Calculated properties

formula, space group, case, method, remark, result
Ag2CuAl, P4/mmm, -, LDA, -, E_f -0.08 eV/atom
tetragonal ZnCdO2, "P4/mmm, No. 123", -, PBE, doubtful: it includes the strain energy of another functional's geometry, E_f -1.01 eV/atom
monoclinic PdNiPt2Si4, "Pm, No. 6", "SL with (m, n) = (1, 1)", PBEsol, -, N(E) within ~0.4 eV of EF 0.277 states/eV per atom
tetragonal Ag2Na2TeSe, "P4/nmm, No. 129", "SL with (m, n) = (2, 2)", MS2, -, electron effective mass 0.09 m_e
SnS2, -, "two-dimensional crystal, bilayer, one layer rotated by 180°, S directly above S", PBE+D3(BJ), -, binding energy per unit area between the two layers 0.183 J m-2
rhombohedral InScY2N4, "R-3m, No. 166", "SL with (m, n) = (1, 1)", PET-MAD-S 1.6 (machine-learned potential), -, elastic constant C44 89.40 GPa; Poisson's ratio (Voigt–Reuss–Hill average) 0.242; isotropic aggregate VP 7.078 km s⁻¹; S-wave velocity of the polycrystalline material 4.127 km s⁻¹; ΘD (elastic) 575.8 K
trigonal PdCoFe, "P3m1, No. 156", -, PET-OMat-S (machine-learned potential), -, V/N 12.9 Å³ per atom
GaAlNAs, P3m1, -, rSCAN, -, N(E) within ~0.4 eV of EF 0.122 states/eV per atom
monoclinic GaAlPSb, "Pm, No. 6", "SL with (m, n) = (1, 1)", LDA, -, V/N 23.8 Å³ per atom
MnP-type PdSi, -, -, WC, -, N(E) within ~0.4 eV of EF 0.263 states/eV per atom
Ti2PI, P-6m2, -, PBE, -, elastic constant C33 170.3 GPa; elastic constant C44 62.97 GPa; maximum zone-centre phonon frequency ω_max of the modelled cell 343.1 cm^-1; Poisson's ratio (Voigt–Reuss–Hill average) 0.238; isotropic aggregate VP 5.239 km s⁻¹; S-wave velocity of the polycrystalline material 3.073 km s⁻¹
trigonal Cd2STe, "P3m1, No. 156", -, Stillinger-Weber (force field), -, V/N 29.1 Å³ per atom